{"compound": "Au(111) surface, no adsorbates or surface termination groups", "system": "reaction MoCl5 → MoCl4* + Cl* (dissociative adsorption), 1.16 nm² cell", "method": "r2SCAN+rVV10", "d(Mo–Cl) at the TS (bond cleaved) [Å]": 3.67, "lower bound on the imaginary frequency of the transition state [cm⁻¹]": 52}
{"compound": "Ir(111) surface, no adsorbates or surface termination groups", "system": "reaction MoO2Cl* → MoO2* + Cl* (further dissociation; following MoO2Cl2 → MoO2Cl* + Cl*; the grafted Mo is bonded to three Ir of the surface), 1.02 nm² cell", "method": "r2SCAN+rVV10", "d(Mo–Cl) at the TS (bond cleaved) [Å]": 3.38, "lower bound on the imaginary frequency of the transition state [cm⁻¹]": 48}